First-principles data

formula & system & functional & remark & result \\
\hline
BPSG (Si$_{28}$B$_{6}$P$_{4}$O$_{75}$ model, Si:B:P = 14:3:2) & reaction Si-O + H2S → Si-SH + H-O of one molecule with one Si-O bond, at one 1.66 Å bond picked for a low transition state, with the attacked Si bonded to 4 O, and the leaving O to 1 P and 1 Si at an angle of 123° to the bond, at the transition state & r2SCAN+rVV10 & the glass is a bond-switching model; other bonds change too & imaginary vibrational frequency with the remaining glass atoms frozen 149 1/cm; separation between the Si under attack and the departing O 2.87 Å; distance of the molecule's sulfur atom from the attacked silicon atom 2.27 Å; internuclear distance r from the transferred H to the S of the attacking molecule 1.36 Å; r(leaving O···transferred H) 2.05 Å \\
amorphous As2Se3 & reaction As-As + HF → As-F + H-As of one molecule with one As-As bond, at one 2.55 Å bond picked for a low transition state, with the attacked As bonded to 2 Se and 1 As, and the leaving As to 2 Se and 1 As at angles of 101° and 103° to the bond, at the transition state & r2SCAN+rVV10 & a learned potential made the glass; other bonds change too; the highest of 3 saddles & imaginary vibrational frequency with the remaining glass atoms frozen 305 1/cm; interatomic distance between the attacked and leaving arsenic atoms 2.52 Å; distance of the molecule's fluorine atom from the attacked arsenic atom 3.83 Å; internuclear distance r from the transferred H to the F of the attacking molecule 1.54 Å; r(leaving As···transferred H) 1.57 Å \\
amorphous SiOCN with 11% H (modelled as Si40O40N18C10H14) & reaction Si-N + H2S → Si-SH + H-N of one molecule with one Si-N bond, at one 1.75 Å bond picked for a low product, with the attacked Si bonded to 2 O and 2 N, and the leaving N to 3 Si at angles of 125° and 126° to the bond, at the transition state & r2SCAN+rVV10 & the glass is a bond-switching model & imaginary vibrational frequency with the remaining glass atoms frozen 55 1/cm; separation between the Si under attack and the departing N 1.93 Å; distance of the molecule's sulfur atom from the attacked silicon atom 2.70 Å; internuclear distance r from the transferred H to the S of the attacking molecule 2.07 Å; r(leaving N···transferred H) 1.09 Å \\
amorphous phase of Al$_{2}$SiO$_{5}$ & reaction Si-O + H2 → Si-H + H-O of one molecule with one Si-O bond, TS, representative 1.64 Å bond, attacked Si with 4 O neighbours, leaving O with 1 Si + 2 Al neighbours at 128° and 132° to the bond & r2SCAN+rVV10 & a learned potential made the glass; other bonds change too & imaginary vibrational frequency with the remaining glass atoms frozen 682 1/cm; separation between the Si under attack and the departing O 1.98 Å; distance between the attacked Si and the attacking H of the molecule 1.55 Å; distance between the molecule's attacking and transferred hydrogen atoms 1.07 Å; r(leaving O···transferred H) 1.16 Å \\